First-principles data

[r2SCAN with HSE06 band edges] Mg2InPN4 (space group Pmn2_1), Zn dopant on an In site (ZnIn) (remark: further charges may be stable): PL band width W(300 K) for electron capture by the 0 state = 0.50 eV
[r2SCAN with HSE06 band edges] ScGeSbO6 (space group P4_2nm), Zr dopant on a Sc site (ZrSc), defect formation energy minimized over growth conditions (remark: further charges may be stable): energy of formation for net charge +1 with the electron chemical potential at the VBM = -1.93 eV, energy of formation for net charge -1 with the electron chemical potential at the VBM = 5.35 eV
[hybrid DFT (HSE06)] Mg2SiSe4 (space group Pnma), P on Si's site: E(+/-) - E_VBM = 1.81 eV, E_CBM - E(+/-) = 1.26 eV, E(-/3-) - E_VBM = 2.77 eV, E_CBM - E(-/3-) = 0.29 eV
[r2SCAN with HSE06 band edges] Bi14Mo5O36 (space group C2), Bi-on-Mo antisite defect (BiMo), growth environment most conducive to this defect, lattice site 4c (0.16, 0.52, 0.9): energy of formation for net charge -1 with the electron chemical potential at the VBM = 3.40 eV
[r2SCAN+rVV10] C2H6KN4O4P(110) slab (space group Fdd2), H termination above O, N, C (out of CH2), 2 H (out of CH2), H, ON, OH2, 2 N and O, from the bulk band edges: VBM depth below vacuum = 6.89 eV
[r2SCAN+rVV10] Cs3HgBr5(001) slab (space group Pnma), Br termination above Cs: Δz of surface Br (positive away from the slab center) = -0.04 angstrom
[r2SCAN with HSE06 band edges] CdSiAsP (space group I2_12_12_1), Nb dopant on a Si site (NbSi), defect formation energy minimized over growth conditions: energy of formation for net charge +1 with the electron chemical potential at the VBM = 1.42 eV, energy of formation for net charge 0 with the electron chemical potential at the VBM = 2.14 eV, energy of formation for net charge -1 with the electron chemical potential at the VBM = 3.62 eV, energy of formation for net charge -2 with the electron chemical potential at the VBM = 6.05 eV
[r2SCAN+rVV10] Ba6Sn2NF(111) slab (space group Fm-3m), F termination above Ba3Sn: work function φ = 2.73 eV
[hybrid DFT (HSE06)] PtAu(SO4)2(10-1) slab (space group C2/m), O termination above 3 O, from the bulk band edges: electron affinity (EA) = 6.14 eV
[DD-RSH-CAM] strontium orthogermanate (space group Fddd), O self-interstitial (O_i): E(2+/+) - E_VBM = 1.42 eV, E_CBM - E(2+/+) = 5.89 eV, E(+/0) - E_VBM = 2.39 eV, E_CBM - E(+/0) = 4.92 eV, E(0/-) - E_VBM = 4.49 eV, E_CBM - E(0/-) = 2.82 eV
[r2SCAN with HSE06 band edges] ilmenite magnesium metastannate, Li dopant on a Mg site (LiMg): E(0/-) - E_VBM = 1.42 eV, E_CBM - E(0/-) = 3.09 eV
[hybrid DFT (HSE06)] TiSn3O8 (space group Immm), vanadium dopant on a Sn site, at (0, 0.5, 0.5) on the 2b Wyckoff position: PL band width W(300 K) for hole capture by the -1 state = 0.67 eV
[DFT (r2SCAN)] HfCo2Si2(101) slab (space group I4/mmm), a half-occupied layer of Hf termination above Co: mean in-plane tensile surface stress = 0.4 N/m
[r2SCAN with HSE06 band edges] RuP3 (space group P-1), O dopant on a P site (OP), crystallographic site 2i, (x, y, z) = (0.18, 0.05, 0.94) (remark: further charges may be stable): E(+/0) - E_VBM = 1.28 eV, E_CBM - E(+/0) = 0.64 eV
[r2SCAN+rVV10] Sb4Te3(10-17) slab (space group R-3m), SbTe termination above Sb2Te: mean in-plane tensile surface stress = 0.0 N/m
[DFT (r2SCAN)] Ba2Nb5O9(101) slab (space group P4/mmm), a half-occupied layer of Nb2O2 termination above a half-occupied layer of O and BaNbO: work function φ = 2.28 eV
[r2SCAN with HSE06 band edges] Mg2Te2O7 (space group Cm), Cl dopant on an O site (ClO), 4b position, fractional coordinates 0.39, 0.19, 0.68, equilibrated with the material's decomposition products: energy of formation for net charge +1 with the electron chemical potential at the VBM = -0.11 eV, energy of formation for net charge 0 with the electron chemical potential at the VBM = 2.45 eV, energy of formation for net charge -1 with the electron chemical potential at the VBM = 4.65 eV
[r2SCAN with HSE06 band edges] CaS3O10 (space group P2_1/c), N dopant on an O site (NO), 4e (0.18, 0.65, 0.35), under optimal growth conditions for forming this defect: energy of formation for net charge +1 with the electron chemical potential at the VBM = 3.02 eV, energy of formation for net charge 0 with the electron chemical potential at the VBM = 3.27 eV, energy of formation for net charge -1 with the electron chemical potential at the VBM = 5.56 eV
[r2SCAN with HSE06 band edges] GaVO4 (space group C2/m), Cl on O's site, site 4i at 0.14 0 1.0, in the growth that favours it most (remark: further charges may be stable): E_form (E_F at midgap) = 1.26 eV
[r2SCAN with HSE06 band edges] lithium ditungstate (space group P-1), H at an interstitial site (H_i): number of unpaired electrons per defect of charge +1 = 0.00, number of unpaired electrons per defect of charge 0 = 1, number of unpaired electrons per defect of charge -1 = 0.00
[DFT (r2SCAN)] rubidium copper trichloride(001) slab (space group C2/c), Rb termination above Cl, from the bulk band edges: electron affinity (EA) = 5.01 eV
[r2SCAN+rVV10] BaAs2F8 (space group C2/m): electron affinity of an isolated layer = 2.08 eV, layer thickness z_max − z_min from atomic coordinates = 5.31 angstrom, layer-to-layer distance in the crystal = 6.80 angstrom, shortest interatomic distance between layers = 2.97 angstrom
[DFT (r2SCAN)] Sr2NiReO6 (space group I4/m), (110) surface, ending in O over NiReO2 and, on the other side, ending in Sr2O2 over O: average surface formation energy = 1.27 J/m^2, azimuthally averaged mean surface stress (tensile > 0) = 2.0 N/m
[hybrid DFT (HSE06)] bixbyite indium oxide, missing In atom complexed with a Sn dopant on an In site (VIn–SnIn): total magnetisation (charge state -2) = 0 μ_B
[r2SCAN with HSE06 band edges] MgSe2O5 (space group Pbcn), interstitial O, in the growth that favours it most (remark: further charges may be stable): E_form (E_F at midgap) = 2.53 eV
[r2SCAN+U] ZnVFeO4 (space group Fd-3m), random alloy: alloy mixing energy E_mix = 6.5 meV atom⁻¹, regular solution parameter Ω = 0.091 eV per shared site, net spin magnetic moment per atom = 0.00 μ_B/atom, density ρ = 5.23 g/cm³, departure of the cell volume from Vegard's law (positive if larger) = 0.1 %
[hybrid DFT (HSE06)] double perovskite Sr2MgUO6, Nb dopant on a U site (NbU): E(+/-) - E_VBM = 1.02 eV, E_CBM - E(+/-) = 3.01 eV
[hybrid DFT (HSE06)] BaSn0.5Zr0.5(PO4)2 (space group C2/m), random alloy: theoretical band gap with SOC = 6.17 eV, theoretical smallest valence-to-conduction band separation at the same k-point = 6.34 eV, theoretical bandgap bowing coefficient b = -0.45 eV
[hybrid DFT (HSE06)] Dy2O3 (space group Ia-3), interstitial Al (remark: 4f levels left out): E(0/-) - E_VBM = 5.03 eV, E_CBM - E(0/-) = 0.46 eV
[DFT (r2SCAN)] K2SrCu(NO2)6 (space group Fmmm), (010) surface, ending in N over K2O4, from the bulk band edges: VBM depth below vacuum = 4.97 eV
[hybrid DFT (HSE06)] strontium gallate(010) slab (space group P2_1/c), O termination above 2 O, from the bulk band edges: VBM depth below vacuum = 7.84 eV
[r2SCAN with HSE06 band edges] Sr4Ta2O9 (space group P6_3/m), F dopant on an O site (FO), crystallographic site 12i, (x, y, z) = (0.08, 0.35, 0.6): zero-phonon transition energy for hole capture by the q = 0 defect = 4.71 eV, reorganization energy for hole capture by the q = 0 defect = 1.34 eV, mean phonon energy ħω for hole capture at q = 0 = 63 meV, Huang–Rhys factor S (lower bound, hole capture, q = 0) = 21.3, classical barrier for nonradiative hole capture in charge state 0 = 2.12 eV, luminescence band maximum for radiative capture of a hole by the defect with charge 0 = 3.37 eV